Calculated properties

dielectric-dependent r2SCAN hybrid on r2SCAN geometries gives In_Si at the Si core of the Frank partial bounding an intrinsic stacking fault in SiC (P6$_3$mc) (4H polytype, b = 1/4[0001], line direction ⟨11-20⟩, fault plane (0001), lowest-energy core found, one defect every 12.3 Å along the line) (remark: the same calculation in r2SCAN missed its lab check in Si; the clean core has a lower form, which was corrected for) a segregation energy from the bulk (charge state -1) to the dislocation core (charge state 0), Fermi level at mid-gap, sign chosen so that positive means attraction of 2.12 eV.